Formula & System & Functional & Remark & Result \\
\hline
interstitial O near the interface of Al2O3 on cation-terminated In0.5Ga0.5As(001) & 0.7 Å into the In0.5Ga0.5As from interface 2, the lower cation-terminated (001) face of In0.5Ga0.5As against Al2O3, bonded to 1 As + 1 In at charge +2, bonded to 1 Al + 1 Ga + 1 In at charge -2 & HISS & one site in one model; one charge is only metastable; the same calculation in HSE06 missed its lab check & thermodynamic charge transition level ε(+2/+1) referenced to the In0.5Ga0.5As valence band maximum -0.52 eV; thermodynamic charge transition level ε(+1/0) referenced to the In0.5Ga0.5As valence band maximum -0.48 eV \\
P-on-In substitution close to the interface of a pseudomorphic In0.5Ga0.5As layer on InP(001) & distance into InP from interface 1: 1.0 Å, first coordination shell of 2 As and 2 P & r²SCAN & one site in one model; the same calculation in HSE06 missed its lab check & thermodynamic charge transition level ε(+2/+1) referenced to the In0.5Ga0.5As valence band maximum 0.18 eV \\